r²SCAN gives an In atom (bonded to 6 O; to 5 O without the defect; 2.60 Å from the defect) at interstitial H (charge +1; as a hydroxyl; nearest metals In at 2.6 Å, In at 2.7 Å, In at 2.7 Å, Ga at 2.8 Å and In at 3.0 Å) in amorphous In-Ga-Zn oxide (In:Ga:Zn = 3:2:1) (remark: not checked against measurements; a learned potential made the glass; without the cell's charged background, about 0.2 eV higher per unit of positive charge; with the core hole its sign may differ) an In 1s binding energy shift in the initial-state approximation, relative to the In mean in the pristine film of 0.00 eV and an initial-state In 1s core-level shift (CLS) from the same atom's binding energy in the pristine structure of 0.04 eV.
r²SCAN gives an In atom (bonded to 5 O; 2.68 Å from the defect) at interstitial H (charge +1; as a hydroxyl; nearest metals In at 2.6 Å, In at 2.7 Å, In at 2.7 Å, In at 2.8 Å and In at 2.8 Å) in amorphous oxide of In and Zn in the atomic ratio 5:1 (remark: not checked against measurements; a learned potential made the glass; without the cell's charged background, about 0.2 eV higher per unit of positive charge; with the core hole its sign may differ) an In 1s binding energy shift in the initial-state approximation, relative to the In mean in the pristine film of -0.19 eV and an initial-state In 1s core-level shift (CLS) from the same atom's binding energy in the pristine structure of 0.25 eV.
r²SCAN predicts that an In atom (bonded to 5 O; 3.56 Å from the defect) at an O vacancy holding two H (charge +2; as one H on metal and a hydroxyl; the missing O was bonded to 3 In and 1 Zn; nearest metals In at 2.1 Å, In at 2.1 Å, In at 2.6 Å, Zn at 2.9 Å and In at 3.2 Å) in amorphous oxide of In and Zn in the atomic ratio 2:1 (remark: not checked against measurements; a learned potential made the glass; without the cell's charged background, about 0.2 eV higher per unit of positive charge; with the core hole its sign may differ) has an In 1s binding energy shift in the initial-state approximation, relative to the In mean in the pristine film of 0.24 eV and an initial-state In 1s core-level shift (CLS) from the same atom's binding energy in the pristine structure of 0.23 eV.
r²SCAN gives an In atom (with a share of the trapped electrons; neighbours O at 2.15, 2.16 and 2.35 Å; nearest metal Ga at 2.74 Å; 1.79 Å from the defect) at an O vacancy (charge 0; the missing O was bonded to 1 In and 2 Ga; nearest metals Ga at 1.8 Å, In at 1.8 Å, Ga at 2.8 Å, Ga at 3.3 Å and Zn at 3.3 Å) in amorphous oxide with a metal composition of In:Ga:Zn = 1:3:2 (remark: not checked against measurements; a learned potential made the glass; with the core hole its sign may differ) an In 1s binding energy shift in the initial-state approximation, relative to the In mean in the pristine film of 0.27 eV and an initial-state In 1s core-level shift (CLS) from the same atom's binding energy in the pristine structure of -0.17 eV.
r²SCAN gives an In atom (bonded to 5 O and 1 H; to 6 O without the defect; 2.10 Å from the defect) at an O vacancy holding one H (charge -1; as H on metal; the missing O was bonded to 2 In and 2 Zn; nearest metals Zn at 1.8 Å, Zn at 1.9 Å, In at 2.1 Å, In at 2.6 Å and Zn at 3.7 Å) in amorphous oxide with a metal composition of In:Ga:Zn = 3:1:1 (remark: not checked against measurements; a learned potential made the glass; it may ionize in a larger cell; metals trap two of the electrons, and in HSE06 such forms are almost never as stable as charge +1; without the cell's charged background, about 0.2 eV higher per unit of positive charge; with the core hole its sign may differ) an In 1s binding energy shift in the initial-state approximation, relative to the In mean in the pristine film of 0.61 eV and an initial-state In 1s core-level shift (CLS) from the same atom's binding energy in the pristine structure of 0.45 eV.
r²SCAN predicts that an In atom (bonded to 6 O; 3.51 Å from the defect) at interstitial H (charge -1; as H on metal; nearest metals In at 1.8 Å, In at 2.7 Å, Zn at 2.9 Å, In at 2.9 Å and Zn at 3.5 Å) in amorphous oxide of In and Zn in the atomic ratio 1:1 (remark: not checked against measurements; a learned potential made the glass; the structure isn't a minimum in HSE06; usually not the lowest form at this charge; without the cell's charged background, about 0.2 eV higher per unit of positive charge; with the core hole its sign may differ) has an In 1s binding energy shift in the initial-state approximation, relative to the In mean in the pristine film of -0.61 eV and an initial-state In 1s core-level shift (CLS) from the same atom's binding energy in the pristine structure of -0.03 eV.
r²SCAN gives an In atom (neighbours O at 2.08, 2.10, 2.16 and 2.17 Å; H at 1.89 Å; nearest metal Ga at 3.22 Å; 1.89 Å from the defect) at two interstitial H from a split H2 (charge 0; as one H on metal and a hydroxyl; the metals nearest to either H are In at 1.9 Å, In at 2.0 Å, In at 2.5 Å, In at 2.6 Å and In at 2.7 Å) in amorphous oxide with a metal composition of In:Ga:Zn = 10:1:1 (remark: not checked against measurements; a learned potential made the glass; with the core hole its sign may differ) an In 1s binding energy shift in the initial-state approximation, relative to the In mean in the pristine film of 0.32 eV and an initial-state In 1s core-level shift (CLS) from the same atom's binding energy in the pristine structure of -0.01 eV.
r²SCAN predicts that an In atom (bonded to 6 O; 3.53 Å from the defect) at an O vacancy (charge +2; the missing O was bonded to 3 In; nearest metals In at 2.2 Å, In at 2.4 Å, In at 2.6 Å, In at 3.0 Å and In at 3.4 Å) in amorphous-phase In2O3 (remark: not checked against measurements; a learned potential made the glass; without the cell's charged background, about 0.2 eV higher per unit of positive charge; with the core hole its sign may differ) has an In 1s binding energy shift in the initial-state approximation, relative to the In mean in the pristine film of -0.36 eV and an initial-state In 1s core-level shift (CLS) from the same atom's binding energy in the pristine structure of 0.00 eV.
r²SCAN predicts that an In atom (bonded to 6 O; 3.69 Å from the defect) at interstitial H (charge -1; as a hydroxyl; nearest metals Zn at 2.3 Å, Zn at 2.4 Å, Zn at 2.4 Å, In at 2.7 Å and Zn at 2.8 Å) in amorphous oxide of In and Zn in the atomic ratio 1:3 (remark: not checked against measurements; a learned potential made the glass; it may ionize in a larger cell; metals trap two of the electrons, and in HSE06 such forms are almost never as stable as charge +1; includes a lasting rearrangement of the glass; without the cell's charged background, about 0.2 eV higher per unit of positive charge; with the core hole its sign may differ) has an In 1s binding energy shift in the initial-state approximation, relative to the In mean in the pristine film of -0.04 eV and an initial-state In 1s core-level shift (CLS) from the same atom's binding energy in the pristine structure of -0.13 eV.
r²SCAN predicts that an In atom (bonded to 6 O; 3.23 Å from the defect) at an O vacancy holding one H (charge +1; as H on metal; the missing O was bonded to 2 In and 1 Ga; nearest metals Ga at 1.9 Å, In at 2.1 Å, In at 2.4 Å, Ga at 3.0 Å and In at 3.1 Å) in amorphous oxide of In and Ga in the atomic ratio 2:1 (remark: not checked against measurements; a learned potential made the glass; without the cell's charged background, about 0.2 eV higher per unit of positive charge; with the core hole its sign may differ) has an In 1s binding energy shift in the initial-state approximation, relative to the In mean in the pristine film of 0.03 eV and an initial-state In 1s core-level shift (CLS) from the same atom's binding energy in the pristine structure of 0.03 eV.
r²SCAN predicts that an In atom (bonded to 6 O; 2.81 Å from the defect) at interstitial H (charge +1; as a hydroxyl; nearest metals Zn at 2.6 Å, Ga at 2.8 Å, In at 2.8 Å, In at 2.8 Å and Ga at 2.9 Å) in amorphous oxide with a metal composition of In:Ga:Zn = 2:1:3 (remark: not checked against measurements; a learned potential made the glass; includes a lasting rearrangement of the glass; without the cell's charged background, about 0.2 eV higher per unit of positive charge; with the core hole its sign may differ) has an In 1s binding energy shift in the initial-state approximation, relative to the In mean in the pristine film of -0.27 eV and an initial-state In 1s core-level shift (CLS) from the same atom's binding energy in the pristine structure of -0.22 eV.
r²SCAN predicts that an In atom (bonded to 5 O and 1 H; to 5 O without the defect; 2.05 Å from the defect) at an O vacancy holding one H (charge +1; as H on metal; the missing O was bonded to 1 In and 2 Ga; nearest metals Ga at 1.8 Å, Ga at 1.9 Å, In at 2.1 Å, Ga at 3.0 Å and Ga at 3.3 Å) in amorphous oxide of In and Ga in the atomic ratio 1:2 (remark: not checked against measurements; a learned potential made the glass; without the cell's charged background, about 0.2 eV higher per unit of positive charge; with the core hole its sign may differ) has an In 1s binding energy shift in the initial-state approximation, relative to the In mean in the pristine film of 0.81 eV and an initial-state In 1s core-level shift (CLS) from the same atom's binding energy in the pristine structure of 0.53 eV.